HSE06 gives the Co_Ga defect in GaAs (most favourable atomic arrangement for each defect charge) a relaxation volume for q = -1, EF at the VBM of -2.2 Å3, a relaxation volume of the defect with charge -1, electron chemical potential at the CBM of -20.9 Å3, a dE_f/dε_∥ ((001) biaxial strain, tension positive, charge state -1, EF = E_VBM) of 11 meV/% and a slope of defect formation energy vs. tensile strain, uniaxial stress along [110], charge -1, Fermi level at the valence band edge of 6 meV/%. RPBE predicts that Si on Co's site in fluorite-type CoSi2 [Fm-3m] (remark: not checked against measurements) has a relaxation volume of 7.7 Å3, a slope of the defect formation energy versus biaxial strain in the (001) plane (tensile positive) of -62 meV/% and a strain derivative of the defect formation energy under uniaxial tension along [100] of -19 meV/%. PBEsol predicts that the F_C defect in cubic TaC (remark: not checked against measurements) has a relaxation volume of 4.9 Å3, a slope of the defect formation energy versus biaxial strain in the (001) plane (tensile positive) of -176 meV/% and a strain derivative of the defect formation energy under uniaxial tension along [100] of -76 meV/%. r2SCAN predicts that carbon hopping between interstitial positions in hexagonal Ru [P6_3/mmc] (top of the minimum-energy path for diffusion along [001], 3 Ru in the first coordination shell of C) (remark: rough, from a coarse k-mesh) has a relaxation volume of 9.7 Å3. RPBE gives the Au_Al defect in B2 NiAl (remark: not checked against measurements) a relaxation volume of 5.2 Å3, a slope of the defect formation energy versus biaxial strain in the (001) plane (tensile positive) of -33 meV/% and a strain derivative of the defect formation energy under uniaxial tension along [100] of -10 meV/%. r2SCAN predicts that a C_O-C_O pair in ferroelectric orthorhombic HfO2 (most favourable atomic arrangement for each defect charge) (remark: not checked against measurements) has a relaxation volume for q = +1, EF at the VBM of 7.2 Å3 and a relaxation volume of the defect with charge +1, electron chemical potential at the CBM of 9.0 Å3. r2SCAN predicts that off-center F on the Mo site in tetragonal MoSi2 [I4/mmm] has an Ω_rel (supercell size: 225 sites) of 4.1 Å3, a shortest defect–Si distance of 1.68 Å, a distance of the F defect atom from the centre of its site of 1.19 Å and a net atomic charge of the F defect atom from Bader analysis of -0.95 e. r2SCAN gives the N_O defect in cuprite Cu2O (most favourable atomic arrangement for each defect charge) (remark: not checked against measurements) a relaxation volume for q = -1, EF at the VBM of -1.8 Å3, a relaxation volume of the defect with charge -1, electron chemical potential at the CBM of -4.7 Å3, a dE_f/dε_∥ ((001) biaxial strain, tension positive, charge state -1, EF = E_VBM) of 4 meV/% and a slope of defect formation energy vs. tensile strain, uniaxial stress along [110], charge -1, Fermi level at the valence band edge of 1 meV/%. r2SCAN (VASP) gives Ti on Si's site at the single Shockley stacking fault (3,1) on (0001) in SiC [P63mc] (4H polytype, Zhdanov numbers counted towards the Si face, charge 0) a relaxation volume Ω_rel in the bulk-like region distant from the fault of 5.4 Å3. PBEsol gives interstitial B in rock-salt TiC [Fm-3m] (in the lowest form on its migration path) (remark: not checked against measurements) a relaxation volume of 6.9 Å3. r2SCAN (VASP) predicts that B_In at the ISF on the (111) plane in cubic InP [F-43m] (q = 0) has a relaxation volume Ω_rel in the bulk-like region distant from the fault of -37.8 Å3. r2SCAN predicts that Au on Ti's site in C54 TiSi2 [Fddd] (remark: not checked against measurements) has a relaxation volume of 3.9 Å3, a slope of the defect formation energy versus biaxial strain in the (001) plane (tensile positive) of -66 meV/% and a strain derivative of the defect formation energy under uniaxial tension along [100] of 5 meV/%. r2SCAN predicts that the W_Ga defect in GaP (most favourable atomic arrangement for each defect charge) (remark: not checked against measurements) has a relaxation volume for q = +1, EF at the VBM of 4.8 Å3, a relaxation volume of the defect with charge +1, electron chemical potential at the CBM of 1.7 Å3, a dE_f/dε_∥ ((001) biaxial strain, tension positive, charge state +1, EF = E_VBM) of -30 meV/% and a slope of defect formation energy vs. tensile strain, uniaxial stress along [110], charge +1, Fermi level at the valence band edge of -15 meV/%. r2SCAN predicts that the C_i defect in MgO (in the most stable geometry along its diffusion pathway) (remark: an unsure charge correction; not checked against measurements) has a relaxation volume for q = +4, EF at the VBM of 26.6 Å3 and a relaxation volume of the defect with charge +4, electron chemical potential at the CBM of 65.8 Å3. RPBE predicts that a Sn_Co-V_Co pair in hcp Co [P6_3/mmc] (in the most stable geometry along its diffusion pathway) (remark: a rival form or path lies close; this method missed its lab check) has a relaxation volume of 5.8 Å3. r2SCAN gives a H_i-N_i pair in GaN (most favourable atomic arrangement for each defect charge) (remark: the pair may not be bound; not checked against measurements) a relaxation volume for q = +2, EF at the VBM of 16.1 Å3, a relaxation volume of the defect with charge +2, electron chemical potential at the CBM of 27.5 Å3, a dE_f/dε_∥ ((001) biaxial strain, tension positive, charge state +2, EF = E_VBM) of -384 meV/%, a dE_f/dε for uniaxial stress ∥ [100] (ε > 0 in tension, q = +2, EF = E_VBM, min. over orientations) of -185 meV/% and a maximum strain derivative of the defect formation energy over orientations, uniaxial tension along [100], charge state +2, Fermi level at the VBM of -76 meV/%. DD-r2SCAN predicts that the H_i defect in AlAs (most favourable atomic arrangement for each defect charge) (remark: not checked against measurements) has a relaxation volume for q = +1, EF at the VBM of 10.4 Å3, a relaxation volume of the defect with charge +1, electron chemical potential at the CBM of 7.5 Å3, a dE_f/dε_∥ ((001) biaxial strain, tension positive, charge state +1, EF = E_VBM) of -53 meV/%, a dE_f/dε for uniaxial stress ∥ [110] (ε > 0 in tension, q = +1, EF = E_VBM, min. over orientations) of -37 meV/% and a maximum strain derivative of the defect formation energy over orientations, uniaxial tension along [110], charge state +1, Fermi level at the VBM of -15 meV/%. HSEsol predicts that F on O's site next to Mg on Ga's site in β-Ga2O3 [C2/m] (in its lowest form at each charge) (remark: not checked against measurements) has a relaxation volume ΔV_rel of the 0 charge state of 3.4 Å3, a slope of the defect formation energy versus biaxial strain in the (001) plane (tensile positive) for charge state 0 of -62 meV/% and a formation energy change per unit tensile strain under [100] uniaxial stress, defect charge 0 of -12 meV/%. r2SCAN gives the Ni_i defect in Si (most favourable atomic arrangement for each defect charge) a relaxation volume ΔV_rel of the 0 charge state of 4.3 Å3, a slope of the defect formation energy versus biaxial strain in the (001) plane (tensile positive) for charge state 0 of -33 meV/%, a dE_f/dε for uniaxial stress ∥ [110] (ε > 0 in tension, q = 0, min. over orientations) of -23 meV/% and a strain sensitivity of the defect formation energy under [110] uniaxial tensile stress, signed maximum over orientations (q = 0) of -8 meV/%. r2SCAN predicts that the Fe_Al defect in B2 RuAl (remark: not checked against measurements) has a relaxation volume of -1.0 Å3, a local moment of the impurity atom of 2.8 Bohr magnetons, a difference in total spin moment between the defective and perfect supercells, M(defect) − M(perfect) of 3.2 Bohr magnetons, a slope of the defect formation energy versus biaxial strain in the (001) plane (tensile positive) of 15 meV/% and a strain derivative of the defect formation energy under uniaxial tension along [100] of 5 meV/%. DD-r2SCAN gives Al on C's site next to a vacancy of C in C [Fd-3m] (in its lowest form at each charge) a relaxation volume for q = -2, EF at the VBM of 5.0 Å3, a relaxation volume of the defect with charge -2, electron chemical potential at the CBM of 3.2 Å3, a (dE_f/dε_∥)_min over orientations, (001) biaxial strain, tension positive, q = -2, EF = E_VBM of -300 meV/%, a biaxial strain coefficient of the defect formation energy ((001) plane, tensile positive), highest value over all orientations, charge state -2, Fermi energy at the valence-band edge of -238 meV/%, a dE_f/dε for uniaxial stress ∥ [110] (ε > 0 in tension, q = -2, EF = E_VBM, min. over orientations) of -306 meV/% and a maximum strain derivative of the defect formation energy over orientations, uniaxial tension along [110], charge state -2, Fermi level at the VBM of 10 meV/%. r2SCAN predicts that the V_Ga defect in monoclinic InGaZnO4 [P2/m] (ordered-cation model, ground-state structure for each q) (remark: not checked against measurements) has a relaxation volume for q = -3, EF at the VBM of 3.2 Å3, a relaxation volume of the defect with charge -3, electron chemical potential at the CBM of -6.3 Å3, a dE_f/dε_∥ ((001) biaxial strain, tension positive, charge state -3, EF = E_VBM) of -248 meV/% and a slope of defect formation energy vs. tensile strain, uniaxial stress along [100], charge -3, Fermi level at the valence band edge of -36 meV/%. RPBE predicts that a Ga_Cu-V_Cu pair in Cu (in the most stable geometry along its diffusion pathway) (remark: a rival form or path lies close; the same calculation in PBEsol missed its lab check) has a relaxation volume of -1.3 Å3. DD-r2SCAN predicts that the Pt_Al defect in AlN (most favourable atomic arrangement for each defect charge) (remark: not checked against measurements) has a relaxation volume for q = +1, EF at the VBM of 5.5 Å3, a relaxation volume of the defect with charge +1, electron chemical potential at the CBM of 12.5 Å3, a dE_f/dε_∥ ((001) biaxial strain, tension positive, charge state +1, EF = E_VBM) of -129 meV/% and a slope of defect formation energy vs. tensile strain, uniaxial stress along [100], charge +1, Fermi level at the valence band edge of -46 meV/%. r2SCAN predicts that interstitial H in diamond-cubic Ge [Fd-3m] (in the lowest form on its migration path) (remark: this method missed its lab check) has a relaxation volume for q = +1, EF at the VBM of 12.8 Å3 and a relaxation volume of the defect with charge +1, electron chemical potential at the CBM of 20.2 Å3. DD-r2SCAN gives Zr on La's site in hexagonal La2O3 [P-3m1] (in its lowest form at each charge) (remark: not checked against measurements) a relaxation volume for q = -1, EF at the VBM of -2.3 Å3, a relaxation volume of the defect with charge -1, electron chemical potential at the CBM of -2.8 Å3, a dE_f/dε_∥ ((001) biaxial strain, tension positive, charge state -1, EF = E_VBM) of -10 meV/%, a dE_f/dε for uniaxial stress ∥ [100] (ε > 0 in tension, q = -1, EF = E_VBM, min. over orientations) of -61 meV/% and a maximum strain derivative of the defect formation energy over orientations, uniaxial tension along [100], charge state -1, Fermi level at the VBM of 28 meV/%. r2SCAN gives interstitial P in Si2N2O [Cmc21] (in the lowest form on its migration path) (remark: not checked against measurements) a relaxation volume for q = -1, EF at the VBM of 13.6 Å3 and a relaxation volume of the defect with charge -1, electron chemical potential at the CBM of 3.0 Å3. r2SCAN predicts that the N_O defect in theta-Al2O3 (most favourable atomic arrangement for each defect charge) (remark: not checked against measurements) has a relaxation volume ΔV_rel of the 0 charge state of 2.6 Å3. r2SCAN predicts that a C_Si-F_O pair in alpha-quartz SiO2 [P3_221] (most favourable atomic arrangement for each defect charge) (remark: not checked against measurements) has a relaxation volume ΔV_rel of the 0 charge state of -2.4 Å3. r2SCAN predicts that an Al_Ge-H_i pair in rutile GeO2 (most favourable atomic arrangement for each defect charge) (remark: not checked against measurements) has a relaxation volume ΔV_rel of the 0 charge state of 2.0 Å3, a slope of the defect formation energy versus biaxial strain in the (001) plane (tensile positive) for charge state 0 of -58 meV/%, a dE_f/dε for uniaxial stress ∥ [100] (ε > 0 in tension, q = 0, min. over orientations) of -52 meV/% and a strain sensitivity of the defect formation energy under [100] uniaxial tensile stress, signed maximum over orientations (q = 0) of 21 meV/%. r2SCAN predicts that the Te_Nb defect in cubic Nb [Im-3m] has an Ω_rel (supercell size: 216 sites) of 2.7 Å3, a shortest defect–Nb distance of 2.93 Å and a net atomic charge of the Te defect atom from Bader analysis of -1.10 e. r2SCAN gives the Al_Ta defect in tetragonal Al3Ta [I4/mmm] (TiAl3 prototype, Pearson symbol tI8) an Ω_rel (supercell size: 256 sites) of 3.6 Å3, a shortest defect–Al distance of 2.74 Å and a net atomic charge of the Al defect atom from Bader analysis of 0.07 e.